Computed values

Calculations on a dilute Ge impurity in La27Pt17Ge (P1) with DFT (r2SCAN) yield a dopant solution energy of -1.62 eV, a dopant solution enthalpy ΔH_sol at the solid solubility limit of 0.41 eV, a change in supercell volume induced by a single dopant atom of 4.8 Å^3 and a binding energy E_bind between a dopant atom and a vacancy of 0.08 eV. Calculations on a dilute Ir solute in W15IrB16 (C2) with DFT (r2SCAN) yield a dopant solution energy of 1.01 eV, a dopant solution enthalpy ΔH_sol at the solid solubility limit of 1.41 eV, a change in supercell volume induced by a single dopant atom of 0.3 Å^3 and a binding energy E_bind between a dopant atom and a vacancy of 0.41 eV. Calculations on a dilute Mg impurity in MgTi35 (P-6m2) with DFT-LDA yield a dopant solution energy of 0.50 eV, a dopant solution enthalpy ΔH_sol at the solid solubility limit of 0.50 eV, a change in supercell volume induced by a single dopant atom of 2.6 Å^3 and a binding energy E_bind between a dopant atom and a vacancy of 0.07 eV. Calculations on a dilute Ir impurity in Nb15IrC8 (Cm) with DFT (r2SCAN) yield a dopant solution energy of 0.96 eV, a dopant solution enthalpy ΔH_sol at the solid solubility limit of 2.16 eV, a change in supercell volume induced by a single dopant atom of -4.7 Å^3 and a binding energy E_bind between a dopant atom and a vacancy of 1.21 eV.